When substitutional Zn on the Sn site adjacent to a S vacancy in freestanding single-layer 1T-SnS₂ is calculated with r2SCAN+rVV10 (remark: one charge is never the lowest in HSE06 (negative U); such values missed their lab check), the (+/0) thermodynamic transition level above the valence band edge is 0.15 eV, the (+/0) thermodynamic transition level below the conduction band edge is 1.81 eV and the vacuum-aligned ε(+1/0) is -6.97 eV. We ran DD-r2SCAN on the vacancy-Mg pair (v_{O}–Mg_{Hf}) in baddeleyite-type HfO₂ (3-fold Hf-coordinated O site, mean distance 2.08 Å, total magnetic moment 0 μB for q = +2 and 1 μB for q = +1) (remark: one charge is never the lowest (negative U)) and found that its (2+/+) thermodynamic transition level above the valence band edge is 1.41 eV and its (2+/+) thermodynamic transition level below the conduction band edge is 5.17 eV. We ran hybrid DFT (HSE06) on Al on Zr's site next to interstitial H in HfZrO4 (space group Pc) (net spin 1 μB at charge +1 and 0 μB at charge 0) (remark: the same atoms are lower as another defect; the host itself traps this carrier about as well) and found that its (+/0) thermodynamic transition level above the valence band edge is 0.51 eV and its (+/0) thermodynamic transition level below the conduction band edge is 5.11 eV. When Pd on Sc's site in cubic Sc2O3 (space group Ia-3) (on the 8a site with 6 O neighbours at a mean 2.12 Å) is calculated with DD-RSH-CAM (remark: less sure for a partly filled d or f shell; the host's gap may be too wide), the (-/2-) thermodynamic transition level above the valence band edge is 5.06 eV, the (-/2-) thermodynamic transition level below the conduction band edge is 2.22 eV, the (2-/3-) thermodynamic transition level above the valence band edge is 5.85 eV and the (2-/3-) thermodynamic transition level below the conduction band edge is 1.42 eV. When a Ta substitutional on Ge in Ge₄SeS₃ (space group P1̄) (ordered alloy, Wyckoff position 2i, coordinated by 3 S at an average distance of 2.44 Å) is calculated with G0W0 from r2SCAN + r2SCAN+rVV10 relaxation energies (remark: spin-orbit coupling matters here, and is left out; less sure for a partly filled d or f shell; a charge may not be stable; not converged with the cell's size; not checked against measurements), the (3+/2+) thermodynamic transition level above the valence band edge is 0.21 eV. We ran rev-vdW-DF2 on Nb on Mo's site beside C on S's site in free-standing monolayer 2H-MoS2 (remark: such values missed their lab check) and found that its (+/0) thermodynamic transition level above the valence band edge is -0.16 eV, its (+/0) thermodynamic transition level below the conduction band edge is 1.89 eV, its vacuum-aligned ε(+1/0) is -6.32 eV, its (0/-) thermodynamic transition level above the valence band edge is 0.65 eV, its (0/-) thermodynamic transition level below the conduction band edge is 1.08 eV and its vacuum-aligned ε(0/-1) is -5.51 eV. When the H-Zr pair (Hᵢ–Zr_{Si}) in alpha-quartz SiO₂ (space group P3₂21) (total magnetic moment 1 μB for q = 0 and 0 μB for q = -1, metastable configuration at q = -1) is calculated with HISS (remark: one charge is never the lowest (negative U); this method missed its lab check), the (0/-) thermodynamic transition level above the valence band edge is 6.35 eV and the (0/-) thermodynamic transition level below the conduction band edge is 2.62 eV. When Co on Y's site in cubic Y2O3 (space group Ia-3) (on the Y site with 6 O neighbours at a mean 2.28 Å, net spin 5 μB at charge +3 and 6 μB at charge +2) is calculated with HISS (remark: the same atoms are lower as another defect; may be a broken-symmetry spin state; the spin is unsure; the host itself traps this carrier about as well; this method missed its lab check), the (3+/2+) thermodynamic transition level above the valence band edge is 0.83 eV and the (3+/2+) thermodynamic transition level below the conduction band edge is 5.59 eV. We ran DFT (r2SCAN) on the S-S pair (S_{Si}–S_{Si}) in Si (lowest-energy configuration for each charge state) and found that its (2+/+) thermodynamic transition level above the valence band edge is 0.44 eV, its pressure coefficient of the (+2/+1) charge transition level with respect to the valence band edge is -9 meV/GPa and its pressure derivative of the (+2/+1) level depth below the conduction-band minimum is -9 meV/GPa. We ran DD-RSH-CAM on a Cd substitutional on C in Si₂CN₄ (space group Aea2) (remark: the carriers may be the host's own; a charge may not be stable) and found that its (4+/3+) thermodynamic transition level above the valence band edge is 1.30 eV and its (4+/3+) thermodynamic transition level below the conduction band edge is 6.16 eV. We ran DD-r2SCAN on the Ge-F pair (Ge_{La}–F_{O}) in hexagonal La₂O₃ (space group P3̄m1) (lowest-energy configuration for each charge state) (remark: its two charges lie on unlike sites or axes; not checked against measurements) and found that its (2+/0) thermodynamic transition level above the valence band edge is 3.89 eV, its pressure coefficient of the (+2/0) charge transition level with respect to the valence band edge is 10 meV/GPa and its pressure derivative of the (+2/0) level depth below the conduction-band minimum is -7 meV/GPa. When a Ni substitutional on Al in corundum (Al₂O₃) (spin magnetic moments of 1 and 2 μB in charge states 0 and -1, respectively) is calculated with DD-r2SCAN, the (0/-) thermodynamic transition level above the valence band edge is 2.58 eV and the (0/-) thermodynamic transition level below the conduction band edge is 7.57 eV. We ran r2SCAN+rVV10 with HSE06 band edges + a hydrogenic model with r2SCAN's band mass on a Na substitutional on Pb in B1 PbS (remark: spin-orbit coupling matters here, and is left out; this method missed its lab check) and found that its (0/-) thermodynamic transition level above the valence band edge is 0.00 eV and its (0/-) thermodynamic transition level below the conduction band edge is 0.80 eV. When the vacancy-Ga pair (v_{In}–Ga_{Zn}) in InGaZnO₄ (space group P2/m) (cation-ordered model, 6-fold O-coordinated In site, mean neighbour distance 2.19 Å, spin moment 2 μB at charge +2 and 1 μB at charge +1) is calculated with DD-r2SCAN (remark: the same atoms are lower as another defect), the (2+/+) thermodynamic transition level above the valence band edge is 1.28 eV and the (2+/+) thermodynamic transition level below the conduction band edge is 2.81 eV. When a Zr substitutional on Nb in ferroelectric LiNbO₃ (space group R3c) is calculated with r2SCAN with HSE06 band edges (remark: less sure for a partly filled d or f shell; the host's gap is unsure; this method missed its lab check), the (+/-) thermodynamic transition level above the valence band edge is 1.17 eV and the (+/-) thermodynamic transition level below the conduction band edge is 3.86 eV. When N in an interstitial position in InAl₃As₄ (space group P4̄3m) (ordered alloy) is calculated with r2SCAN with HSE06 band edges (remark: a lower state may be missing), the (+/0) thermodynamic transition level above the valence band edge is 0.14 eV, the (+/0) thermodynamic transition level below the conduction band edge is 2.01 eV, the (0/-) thermodynamic transition level above the valence band edge is 0.99 eV, the (0/-) thermodynamic transition level below the conduction band edge is 1.16 eV, the (-/3-) thermodynamic transition level above the valence band edge is 1.77 eV and the (-/3-) thermodynamic transition level below the conduction band edge is 0.38 eV.